r²SCAN, for its lowest face gives CeSmN2 (space group R-3m) a surface energy of 0.95 J/m² and a work function of 1.75 eV.

r²SCAN, for its lowest face predicts that NiAs-type BaO (space group P63/mmc) has a surface energy of 0.63 J/m² and an ionisation energy of the face of 3.13 eV.

PBEsol, for its lowest face predicts that Ca3N2 (space group P-1) has a surface energy of 0.18 J/m² and a work function of 2.22 eV.

PBEsol, for its lowest face predicts that BaYGaTaN3 (space group P21/m) has a surface energy of 0.44 J/m² and a work function of 1.31 eV.

r²SCAN+rVV10, for its lowest face gives Cs3Ta18W12Sn2Sb4 (space group C2/m) a surface energy of 0.13 J/m² and a work function of 2.01 eV.

r²SCAN+rVV10, for its lowest face gives NaSc36As32Te8 (space group P3m1) a surface energy of 0.23 J/m² and a work function of 4.49 eV.

r²SCAN, for its lowest face gives CsRbY2Ti3O10 (space group P-1) a surface energy of 0.06 J/m² and an ionisation energy of the face of 2.89 eV.

r²SCAN, for its lowest face gives RbTlCa6Nb16O32 (space group P2) a surface energy of 0.26 J/m² and a work function of 2.06 eV.

r²SCAN+rVV10, for its lowest face gives K2BaGa4Si8Te24 (space group P422) a surface energy of 0.20 J/m².

r²SCAN, for its lowest face gives Sc8C5F3 (space group P-4m2) a surface energy of 1.17 J/m² and a work function of 2.72 eV.

r²SCAN, for its lowest face gives Ta12HgGa3SnC8 (space group P3m1) a surface energy of 0.56 J/m² and a work function of 4.79 eV.

r²SCAN, for its lowest face gives NaFe10Co12Bi2 (space group Pmma) a surface energy of 0.31 J/m² and a work function of 3.20 eV.

r²SCAN+rVV10, for its lowest face gives RbY7Te20 (space group C2221) a surface energy of 0.18 J/m² and an ionisation energy of the face of 3.92 eV.

r²SCAN+rVV10, for its lowest face predicts that Ba2Pt (space group P-3m1) has a surface energy of 0.27 J/m² and a work function of 2.62 eV.

r²SCAN, for its lowest face gives BaCaCo2Si2 (space group Pmma) a surface energy of 0.26 J/m² and a work function of 2.46 eV.

r²SCAN, for its lowest face predicts that Ti8IrPt7Ge8 (space group F-43m) has a surface energy of 1.75 J/m² and a work function of 4.44 eV.